Task: estimate the GGA-PBEsol result for rhombohedral IrNi (R3̄m) (at the lattice parameters of NiCu).
Answer: N(E) within ~0.2 eV of E_F 1.301 states/eV per atom, mean carrier speed at the Fermi energy 3.757 10⁵ m/s and largest on-site spin moment 0.000 μB